zinc-blende boron monophosphide, Ir_{B} center; DD-RSH-CAM; E_ZPL (electron capture, initial charge +1) 1.10 eV
aqueous cleavage of the Sn-O bond of Sn(OH)3-OZn(OH)(H2O)2 (a cluster model of an oxide of In, Ga, Zn or Sn, such as IGZO or ITO) by H3PO4, explicit solvation by 3 further H2O, 1 mol dm⁻³ etchant, mechanism in which the metal first coordinates the new ligand; r²SCAN-D4/SMD//B3LYP-D4 (remark: this method missed its lab check; in ωB97M-V/SMD it lies below a neighboring minimum, so is no barrier from that side; includes the metal's uptake of water; the metal may hold too few waters; forms with a further bridge, which can be much lower, were left out); relative free energy of the second transition structure (H transfer) at 25 °C, with the sum of the isolated reactants set to zero -149.4 kJ/mol
pristine Cu2O(111), Si atom (bonded to N and 3 C) of intact adsorbed SiMe3(NMe2), coverage 0.81 × 10¹⁴ cm⁻²; r²SCAN ΔSCF on r²SCAN+rVV10 geometries (remark: not checked against measurements; another termination may be more stable; the surface is metastable, as it has a lower form); binding-energy shift ΔE_B of the Si 2p3/2 level from that of Si bound to N and 3 C in gaseous (CH3)3SiN(CH3)2 0.45 eV; Si 2p3/2 initial-state CLS relative to the Si bonded to N and 3 C in the free SiMe3(NMe2) molecule 1.74 eV; silicon 2p3/2 shift, final-state (screening) part, relative to Si bonded to N and 3 C in gaseous dimethylaminotrimethylsilane -1.29 eV
corundum (aluminum(III) oxide), Tc_{Al} center, charge +1, spin 3/2, about C3 symmetry, nucleus: Al with 6 O at 1.85 to 1.98 Å, 3.52 Å from the atom with the most spin, mean of 3 alike; HSE06 hybrid DFT (remark: the isotropic part lacks core polarization); isotropic component of the aluminum-27 hyperfine interaction 2.42 MHz; b(²⁷Al) = (A_∥ − A_iso)/2 0.61 MHz
a shorted capacitor of polar (Pca21) ZrO2 (001) between W(110) electrodes, 8 cation planes thick, bcc W strained to fit the film, abrupt single-domain model, polarization counted from cubic fluorite, with 1/2 H added for each outermost cation at its top interface, polarized away from the top interface, planes counted from the interface that the polarization points away from; r²SCAN+rVV10 (remark: not checked against measurements); average cation Bader charge in cation layer 7 2.67 e; average cation Bader charge in cation layer 8 2.29 e
COOH on acac-precovered Rh(111) (1.3 acac/nm²), 1.57 nm² cell, acac: acetylacetonate; optB88-vdW//rev-vdW-DF2 (remark: the same calculation in rev-vdW-DF2 missed its lab check on clean surfaces); E_form (ref. H2O(g), CH4(g), H2(g)) 0.84 eV
beta-gallium sesquioxide (C2/m, No. 12), Sr_{Ga} center, charge +2, spin 3/2, on the Ga site with 6 O at a mean 2.00 Å, about Cs symmetry, nucleus: Ga with 4 O at 1.81 to 1.88 Å, 1.88 Å from the atom with the most spin, mean of 2 alike; r²SCAN on HSE06 geometries (remark: a lower, rearranged state exists; a state with opposed spins is lower; the ground state is unsure; the isotropic part lacks core polarization; in a test radical the isotropic part was over 25% off the all-electron value); Fermi contact term for ⁶⁹Ga -21.3 MHz; dipolar hyperfine coupling T(⁶⁹Ga) (A∥ = A_iso + 2T) 0.50 MHz
Ga-doped Σ3 (112)[1-10] symmetric tilt grain boundary in bcc Mo, solute concentration at the boundary of 1 atom/0.73 nm²; r2SCAN meta-GGA (remark: not checked against measurements); E(solute at its most stable site on either fracture surface) − E(solute on a substitutional site in bulk Mo) -1.40 eV